{"compound": "Ti3Ni4Bi2Sb2", "space_group": "I-42m", "method": "r²SCAN + spin-orbit coupling", "remark": "The undoped crystal's own electrons and holes change the coefficient by 10 μV/K or more up to 10¹⁹ per cm³ at 600 K and up to 10²⁰ at 900 K, and the second set's often at heavier doping and lower temperature too. Those values, of which some even have their sign reversed, hang on the gap, and on giving electrons and holes the same relaxation time. HSE06 gives these bands a gap of 0.63 eV", "300 K thermoelectric power (TEP) without doping [μV K⁻¹]": 171, "600 K thermoelectric power (TEP) without doping [μV K⁻¹]": 26, "900 K thermoelectric power (TEP) without doping [μV K⁻¹]": -37}
{"compound": "La2Sr2O5", "space_group": "Cmce", "system": "hole carriers", "method": "r²SCAN + spin-orbit coupling", "absolute Seebeck coefficient S(T = 900 K) at doping level N = 1e+18 cm⁻³ [μV K⁻¹]": 791, "absolute Seebeck coefficient S(T = 900 K) at doping level N = 1e+19 cm⁻³ [μV K⁻¹]": 593, "absolute Seebeck coefficient S(T = 900 K) at doping level N = 1e+20 cm⁻³ [μV K⁻¹]": 395, "absolute Seebeck coefficient S(T = 900 K) at doping level N = 1e+21 cm⁻³ [μV K⁻¹]": 202}
{"compound": "α-MoO3", "system": "hole carriers", "method": "r²SCAN + spin-orbit coupling", "absolute Seebeck coefficient S(T = 900 K) at doping level N = 1e+18 cm⁻³ [μV K⁻¹]": 786, "absolute Seebeck coefficient S(T = 900 K) at doping level N = 1e+19 cm⁻³ [μV K⁻¹]": 588, "absolute Seebeck coefficient S(T = 900 K) at doping level N = 1e+20 cm⁻³ [μV K⁻¹]": 390, "absolute Seebeck coefficient S(T = 900 K) at doping level N = 1e+21 cm⁻³ [μV K⁻¹]": 197}
{"compound": "Ag3Sn", "space_group": "Imm2", "method": "r2SCAN", "transition temperature Tc calculated with μ* set to 0.10 [K]": 0.35, "transition temperature Tc calculated with μ* set to 0.16 [K]": 0.00}
{"compound": "HgAg2SiSe2S2", "space_group": "Fmm2", "method": "r2SCAN", "volume per atom [Å^3/atom]": 24.1}
{"compound": "TiS3", "space_group": "P21/m", "method": "r²SCAN+rVV10 and r²SCAN", "wavenumber of the most intense infrared band [cm⁻¹]": 275, "intensity of the strongest IR band [km/mol]": 1015, "IR intensity summed over all modes [km/mol]": 1323, "maximum polar-mode LO frequency ωLO [cm⁻¹]": 569}
{"compound": "Sn3TiO8", "space_group": "Immm", "method": "HSE06", "high-frequency dielectric constant ε∞": 4.34, "refr. index": 2.08, "birefringence δ": 0.154, "reflectance R (hν < Eg)": 0.124, "electronic polarizability [Å³ per formula unit]": 17.6}
{"compound": "SrCaZnSbAs", "space_group": "Cmc21", "method": "r²SCAN+rVV10 and r²SCAN", "maximum thickness-shear electromechanical coupling coefficient k² [%]": 12.2, "max. e31,f (clamped film) [C/m²]": 1.07, "maximum energy harvesting figure of merit [GPa]": 7.2}
{"compound": "ordered Sn0.5Ge0.5Te", "space_group": "R3m", "system": "hole carriers", "method": "HSE06 + spin-orbit coupling", "absolute Seebeck coefficient S(T = 300 K) at doping level N = 1e+18 cm⁻³ [μV K⁻¹]": -19, "absolute Seebeck coefficient S(T = 300 K) at doping level N = 1e+19 cm⁻³ [μV K⁻¹]": 132, "absolute Seebeck coefficient S(T = 300 K) at doping level N = 1e+20 cm⁻³ [μV K⁻¹]": 51}
{"compound": "Ag2CdO4", "space_group": "I41/a", "method": "r2SCAN", "electron Fröhlich coupling constant": 1.40, "polaron binding energy for electrons [meV]": 49, "mean energy of the longitudinal polar phonons [meV]": 35}
{"compound": "SrTa2O6", "space_group": "Pnma", "system": "electrons", "method": "r²SCAN + spin-orbit coupling", "absolute Seebeck coefficient S(T = 900 K) at doping level N = 1e+18 cm⁻³ [μV K⁻¹]": -713, "absolute Seebeck coefficient S(T = 900 K) at doping level N = 1e+19 cm⁻³ [μV K⁻¹]": -515, "absolute Seebeck coefficient S(T = 900 K) at doping level N = 1e+20 cm⁻³ [μV K⁻¹]": -320, "absolute Seebeck coefficient S(T = 900 K) at doping level N = 1e+21 cm⁻³ [μV K⁻¹]": -146}
{"compound": "SnPtF6", "space_group": "C2/m", "method": "r²SCAN+rVV10 and r²SCAN", "electron Fröhlich coupling constant": 5.14, "polaron binding energy for electrons [meV]": 242, "Fröhlich coupling constant α for holes": 9.96, "mean energy of the longitudinal polar phonons [meV]": 44}
{"compound": "ordered Sr0.5Ca0.5CuF4", "space_group": "I-4", "method": "r²SCAN and HSE06", "longitudinal piezoelectric e constant maximised over direction [C/m²]": 0.10, "longitudinal piezoelectric d constant maximised over direction [pC/N]": 2.5, "max. shear d coefficient [pC/N]": 13.1, "absolute value of the hydrostatic piezoelectric charge coefficient [pC/N]": 0.0, "longitudinal piezoelectric g constant maximised over direction [mV m/N]": 35.0, "maximum thickness-mode electromechanical coupling coefficient k_t² [%]": 0.1}
{"compound": "IrScSrO6", "space_group": "P312", "system": "at 300 K", "method": "r2SCAN", "κph ∥ a [W/m·K]": 3.5, "lattice thermal conductivity κl in the b direction [W/m·K]": 3.5, "lattice thermal conductivity along the c axis [W/m·K]": 2.3}
{"compound": "α-PbO2-type MgF2", "system": "hole carriers", "method": "HSE06 + spin-orbit coupling", "remark": "The holes are so heavy that they may hop rather than move in bands, which the calculation assumes", "absolute Seebeck coefficient S(T = 600 K) at doping level N = 1e+18 cm⁻³ [μV K⁻¹]": 901, "absolute Seebeck coefficient S(T = 600 K) at doping level N = 1e+19 cm⁻³ [μV K⁻¹]": 703, "absolute Seebeck coefficient S(T = 600 K) at doping level N = 1e+20 cm⁻³ [μV K⁻¹]": 505, "absolute Seebeck coefficient S(T = 600 K) at doping level N = 1e+21 cm⁻³ [μV K⁻¹]": 311}
{"compound": "ordered Mg0.5Cd0.5Te", "space_group": "I-42d", "method": "r²SCAN and r²SCAN+rVV10", "ordinary index of refraction no (E ⊥ c)": 2.450, "n (E ∥ c)": 2.454}
{"compound": "Bi2Pd2Sr", "space_group": "P4/nmm", "method": "r²SCAN+rVV10", "bulk modulus (K) [GPa]": 75}
{"compound": "Ag2HgGeS4", "space_group": "Pc", "method": "r2SCAN", "maximum phonon wavenumber [cm⁻¹]": 392, "maximum ωLO(Γ) [cm⁻¹]": 392, "mean phonon frequency [cm⁻¹]": 172, "Debye temperature from the mean lattice vibrational frequency [K]": 331, "width of the largest phonon bandgap [cm⁻¹]": 67, "zero-point energy correction [meV per atom]": 32.1}
{"compound": "LiH2PO4", "space_group": "Pna21", "system": "hole carriers", "method": "HSE06 + spin-orbit coupling", "absolute Seebeck coefficient S(T = 300 K) at doping level N = 1e+18 cm⁻³ [μV K⁻¹]": 774, "absolute Seebeck coefficient S(T = 300 K) at doping level N = 1e+19 cm⁻³ [μV K⁻¹]": 575, "absolute Seebeck coefficient S(T = 300 K) at doping level N = 1e+20 cm⁻³ [μV K⁻¹]": 377, "absolute Seebeck coefficient S(T = 300 K) at doping level N = 1e+21 cm⁻³ [μV K⁻¹]": 180}
{"compound": "ordered Hg0.75Zn0.25S", "space_group": "P-43m", "system": "CB electrons", "method": "HSE06 + spin-orbit coupling", "highest power factor normalised by the relaxation time at 300 K [×10¹⁰ W/(m K² s)]": 1.2, "highest power factor normalised by the relaxation time at 600 K [×10¹⁰ W/(m K² s)]": 3.4, "highest power factor normalised by the relaxation time at 900 K [×10¹⁰ W/(m K² s)]": 6.2}
{"compound": "NbRhBa2O6", "space_group": "P63/mmc", "system": "at 600 K", "method": "r2SCAN", "median mean free path of heat-carrying phonons [nm]": 16, "thermal-conductivity-weighted median phonon group velocity [km s⁻¹]": 2.8, "median phonon lifetime (heat-carrying modes) [ps]": 5.8}
{"compound": "spinel Co2ZnS4", "method": "r2SCAN", "Zn root mean square displacement (1D RMSD) at 298 K [Å]": 0.082, "Co root mean square displacement (1D RMSD) at 298 K [Å]": 0.061, "S root mean square displacement (1D RMSD) at 298 K [Å]": 0.069}
{"compound": "orthorhombic Sb2Se3", "space_group": "Pnma", "method": "r²SCAN+rVV10", "maximum phonon wavenumber [cm⁻¹]": 231, "mean phonon frequency [cm⁻¹]": 116, "Debye temperature from the mean lattice vibrational frequency [K]": 222, "width of the largest phonon bandgap [cm⁻¹]": 0, "zero-point energy correction [meV per atom]": 21.5, "constant-volume specific heat capacity at 298 K [kJ/(kg K)]": 0.252, "expt.": "Debye temperature 240 K (orthorhombic)"}
{"compound": "Sr2BaSi3O9", "space_group": "P-1", "system": "hole carriers", "method": "r²SCAN + spin-orbit coupling", "absolute Seebeck coefficient S(T = 900 K) at doping level N = 1e+18 cm⁻³ [μV K⁻¹]": 732, "absolute Seebeck coefficient S(T = 900 K) at doping level N = 1e+19 cm⁻³ [μV K⁻¹]": 533, "absolute Seebeck coefficient S(T = 900 K) at doping level N = 1e+20 cm⁻³ [μV K⁻¹]": 334, "absolute Seebeck coefficient S(T = 900 K) at doping level N = 1e+21 cm⁻³ [μV K⁻¹]": 121}